Task: estimate the r2SCAN result for orthorhombic cesium potassium cobalt fluoride CsKCoF5 (Cmcm).
Answer: largest spin moment on one atom 3.160 μB